Computed values

compound; system; functional; remark; activation barrier relative to the adsorbed reactant [eV]
the reaction MoCl5* → MoCl4* + Cl* on Mo(110) precovered with 3.6 C2H5 per nm²; 1.12 nm² cell; rev-vdW-DF2; "this method missed its lab check on clean surfaces' barriers; the layer rearranges into a higher form than its reference, and a lower one may exist; it may split as it lands; only an estimate, as no saddle converged; further bonds break past the saddle"; 0.21
the reaction CH2CHCH2O* → CH2CHCHO* + H* on Ru(0001); -; optB88-vdW//rev-vdW-DF2; the same calculation in rev-vdW-DF2 missed its lab check; 0.49